compound	system	functional	remark	result
O₂ on an a-SiO₂ slab with a surface density of 4.1 F per nm²	0.69 intact molecules per nm²	HSE06-D3//r2SCAN+rVV10	not checked against measurements; one small patch, and a learned potential made the glass; the surface is metastable, as it has a lower form	adsorption energy (negative if bound) -0.15 eV
Al(NMe2)3 adsorbed on fluorinated α-Al2O3(0001), with 15.3 bridging F per nm²	0.73 intact molecules per nm²	RPBE-D3//r2SCAN+rVV10	not checked against measurements; counts from the monomer, though the vapour can be largely dimers	adsorption energy (negative if bound) -0.61 eV
acetone adsorbed on 4H-SiC(0001), with one OH on each top Si atom	1.02 intact molecules per nm²	RPBE-D3//r2SCAN+rVV10	not checked against measurements; an idealized termination	adsorption energy (negative if bound) -0.32 eV
RuO2 adsorbed on Ru(10-11)	-	RPBE//rev-vdW-DF2	the same calculation in rev-vdW-DF2 missed its lab check	adsorption energy E_ads (negative = bound) -4.76 eV; E_f [reference phases: Ru(s), H₂O(g), H₂(g)] 0.52 eV
benzotriazole adsorbed on hydroxylated anatase TiO2(001), with 4.7 terminal OH per nm²	0.78 intact molecules per nm²	rev-vdW-DF2//r2SCAN+rVV10	not checked against measurements; the real surface's reconstruction is left out	adsorption energy (negative if bound) -0.96 eV
NiCp(NO) adsorbed on Ni-terminated δ-Ni2Si(100) (axes b < a < c)	-	RPBE//rev-vdW-DF2	the same calculation in rev-vdW-DF2 missed its lab check	adsorption energy E_ads (negative = bound) -1.34 eV; ΔEf (vs. Ni(s), CH₄(g), NH₃(g), H₂O(g), H₂(g)) 8.26 eV
SiMe3Cl adsorbed on hydroxylated bixbyite Y2O3(111), with 3.1 bridging OH per nm²	0.52 intact molecules per nm²	RPBE-D3//r2SCAN+rVV10	not checked against measurements; at best metastable, as a reacted form is lower in r2SCAN+rVV10	adsorption energy (negative if bound) -0.69 eV
CH3CH2CH3 adsorbed on Al-terminated Al3Ti(110)	-	r2SCAN+rVV10//rev-vdW-DF2	the same calculation in rev-vdW-DF2 missed its lab check	adsorption energy E_ads (negative = bound) -0.26 eV; formation energy ΔEf with respect to gaseous CH₄ and H₂ 1.25 eV
adsorbed Ru(CO)₅ on Al-terminated RuAl(100)	-	r2SCAN+rVV10//rev-vdW-DF2	the same calculation in rev-vdW-DF2 missed its lab check	adsorption energy E_ads (negative = bound) -2.30 eV; formation energy (reference phases: Ru(s), CH₄(g), H₂O(g), H₂(g)) 9.42 eV
atomic N adsorbed on TiN(111), with a full layer of O in the places of the next N	surface coverage 1.08 /nm²	rev-vdW-DF2	not checked against measurements; an idealized termination; a bond of the surface opens	adsorption energy (negative if bound) -2.35 eV; ΔE_ads relative to ½ N₂(g) 2.81 eV
atomic chlorine adsorbed on rhodium (111) with iodine preadsorbed at 6.0 atoms/nm²	in-plane cell area 1.01 nm²	r2SCAN+rVV10//rev-vdW-DF2	the same calculation in rev-vdW-DF2 missed its lab check on clean surfaces; the slab's lower magnetic state isn't used	adsorption energy E_ads (negative = bound) -3.11 eV; change in adsorption energy relative to the clean surface (positive = weaker binding) 0.70 eV
C₂H₂ adsorbed on a bare NiAl(110) slab	1.08 intact molecules per nm²	RPBE	the same calculation in r2SCAN+rVV10 missed its lab check	adsorption energy (negative if bound) -1.55 eV
surface-bound MoO₂ on (001)-oriented, Mo/N-terminated beta-phase Mo₂N	-	r2SCAN+rVV10//rev-vdW-DF2	the same calculation in rev-vdW-DF2 missed its lab check	adsorption energy E_ads (negative = bound) -6.55 eV; E_f [reference phases: Mo(s), H₂O(g), H₂(g)] -2.11 eV
clean NiSi(010) with adsorbed HfCl₄, face indexed in Pnma with b the shortest axis	0.89 intact molecules per nm²	r2SCAN+rVV10 in VASP	not checked against measurements; the thin slab distorts; the surface is metastable, as it has a lower form	adsorption energy (negative if bound) -2.10 eV
SiMe3(NMe2) adsorbed on hydroxylated wurtzite ZnO(10-10), with 3.0 terminal OH, 3.0 bridging OH and 3.0 H2O per nm²	0.75 intact molecules per nm²	ωB97M-V//r2SCAN+rVV10	not checked against measurements	adsorption energy (negative if bound) -0.72 eV
HF(ads) on surface-fluorinated monoclinic-phase HfO₂(1̄11) with 18.3 F per 100 Å²	0.76 intact molecules per nm²	RPA+rSE@PBEsol//r2SCAN+rVV10	not checked against measurements; the surface is metastable, as it has a lower form; a bond of the surface opens	adsorption energy (negative if bound) -0.74 eV
Mo(NMe2)4 adsorbed on Si0.5Ge0.5(100)-(2×1), with one H on each dimer atom	0.82 intact molecules per nm²	RPBE-D3//r2SCAN+rVV10	not checked against measurements; the gap nearly closes, so it's sensitive to the cell and method; one random arrangement of the alloy	adsorption energy (negative if bound) -0.70 eV
HMe-amd adsorbed on Cu(111)	HMe-amd: N,N'-dimethylacetamidine	r2SCAN+rVV10//rev-vdW-DF2	the same calculation in rev-vdW-DF2 missed its lab check	adsorption energy E_ads (negative = bound) -1.24 eV; E_f [CH₄(g)/NH₃(g)/H₂(g) reference] 3.90 eV
Si(nPr)Cl3 adsorbed on β-Si3N4(0001) with 6.0 NH2 and 6.0 NH per nm²	0.67 intact molecules per nm²	rev-vdW-DF2//r2SCAN+rVV10	not checked against measurements	adsorption energy (negative if bound) -0.48 eV
Zn(C₂H₅)₂* on F-precovered Mo(110), 10.7 F nm⁻²	in-plane cell area 1.12 nm²	optB88-vdW//rev-vdW-DF2	the same calculation in rev-vdW-DF2 missed its lab check on clean surfaces; the layer rearranges into a higher form than its reference, and a lower one may exist; an adsorbed state may be short-lived; the layer has a lower arrangement that the search missed	adsorption energy E_ads (negative = bound) -1.48 eV
Si2H6 adsorbed on Ir(111) precovered with 7.8 F per nm²	1.03 nm² cell	RPBE//rev-vdW-DF2	the same calculation in rev-vdW-DF2 missed its lab check on clean surfaces; an adsorbed state may be short-lived; only a state on top of the layer, and a chemisorbed one may have been missed; it may split as it lands	adsorption energy E_ads (negative = bound) 0.11 eV
CH3Br adsorbed on Si-terminated TiSi(210) (axes b < c < a)	-	r2SCAN+rVV10//rev-vdW-DF2	the same calculation in rev-vdW-DF2 missed its lab check	adsorption energy E_ads (negative = bound) -0.84 eV; E_f [CH₄(g)/HBr(g)/H₂(g) reference] 0.01 eV
SiF₃CH₃ adsorbed on Ru/Si-terminated CsCl-type RuSi(110)	-	optB88-vdW//rev-vdW-DF2	the same calculation in rev-vdW-DF2 missed its lab check	adsorption energy E_ads (negative = bound) -0.37 eV; formation energy referenced to gas-phase CH₄, SiH₄, HF and H₂ -4.39 eV
CH₂CHCCH on a tetragonal MoSi₂(110) surface terminated by both Mo and Si atoms	-	RPBE//rev-vdW-DF2	the same calculation in rev-vdW-DF2 missed its lab check	adsorption energy E_ads (negative = bound) -2.15 eV; formation energy ΔEf with respect to gaseous CH₄ and H₂ 4.97 eV
B₂H₆ on the clean bixbyite In₂O₃(111) surface	0.56 intact molecules per nm²	RPBE-D3//r2SCAN+rVV10	not checked against measurements; at best metastable, as a reacted form is lower in r2SCAN+rVV10	adsorption energy (negative if bound) -0.39 eV
ZrCl4 adsorbed on Si(111), with one CH3 on each top Si atom	coverage 0.87 per nm², intact	HSE06-D3//r2SCAN+rVV10	not checked against measurements	adsorption energy (negative if bound) -0.48 eV
H2O adsorbed on GaN(0001), with OH on three in four of the top Ga atoms and H2O on the rest	coverage 0.95 per nm², intact	RPBE-D3//r2SCAN+rVV10	not checked against measurements; the slab has an unscreened polarization field; the surface is metastable, as it has a lower form; a bond of the surface opens	adsorption energy (negative if bound) -0.65 eV
AlMe2Cl adsorbed on hydroxylated β-Ga2O3(010), with 5.8 terminal OH and 5.8 bridging OH per nm²	0.73 intact molecules per nm²	rev-vdW-DF2//r2SCAN+rVV10	not checked against measurements; counts from the monomer, though the vapour can be largely dimers	adsorption energy (negative if bound) -1.76 eV
SiI3N(C(CH3)(NCH3))(CH3) adsorbed on Si-terminated NiSi2(111)	-	rev-vdW-DF2	this method missed its lab check; a lower, chelated state may have been missed	adsorption energy E_ads (negative = bound) -0.67 eV; formation energy with gas-phase CH₄, NH₃, SiH₄, HI and H₂ molecules as reference 1.16 eV
atomic O on the H-terminated Ge(110) surface, with every outermost Ge atom capped by one H	surface coverage 0.74 /nm²	r2SCAN+rVV10	not checked against measurements; at best metastable, as a reacted form is lower in r2SCAN+rVV10; a bond of the surface opens	adsorption energy (negative if bound) -4.85 eV; ΔE_ads relative to ½ O₂(g) -2.01 eV
CH4 adsorbed on bare Ti(0001)	coverage 0.84 per nm², intact	vdW-DF2	the same calculation in r2SCAN+rVV10 missed its lab check; the program warned about an electronic state	adsorption energy (negative if bound) -0.10 eV
Al(C2H5)2(dmap) adsorbed on Al-terminated θ-CuAl2(001)	dmap: 1-dimethylamino-2-propoxide	r2SCAN+rVV10//rev-vdW-DF2	the same calculation in rev-vdW-DF2 missed its lab check	adsorption energy E_ads (negative = bound) -1.93 eV; ΔEf (vs. Al(s), CH₄(g), H₂O(g), NH₃(g), H₂(g)) 4.65 eV